DFT results

Within r2SCAN, N on O's site in a stack of amorphous Al2O3 between Ru(0001) electrodes (5.6 Å from the electrode's outer plane at interface 1, in the amorphous Al2O3, at a site bonded to 3 Al, 10.5×10¹³ per cm²) (remark: one site in one model; includes a wider rearrangement of the stack; not checked against measurements) is found to have a formation energy at the electrode's Fermi level (against N2 molecules and O2 molecules) of 4.87 eV. Within LAK, substitutional C on the N site in the TiN(001)/m-HfO2(010)/TiN(001) MIM stack, O-rich by 7.5 per nm² (in the electrode's outer plane at interface 1, at a site bonded to 5 Ti, 9.4×10¹³ per cm²) (remark: one site in one model; not checked against measurements) is found to have a formation energy at the electrode's Fermi level (against graphite and N2 molecules) of 2.49 eV.